Simulation summary

Formula & Space group & System & Method & Bulk resistivity × MFP, basal plane [10⁻¹⁶ Ω m²] & ρλ along the c-axis [10⁻¹⁶ Ω m²] \\
\hline
Mo1 W2 & P$\bar{3}$m1 & - & PBEsol & 7.400 & 7.348 \\
As1 Ga2 P1 & R$\bar{3}$m & in the Al$_2$PAs lattice & PBEsol & 7.980 & 8.139 \\